First-principles data

We ran rev-vdW-DF2 on LaCuAl3 in I4mm and found that its density of states within about 0.2 eV of the Fermi energy is 0.288 states/eV per atom. When HfVAlC in P-3m1 (P-3m1 ordering, 0% unlike pairs) is calculated with optB88-vdW, the density of states within about 0.4 eV of the Fermi energy is 0.492 states/eV per atom.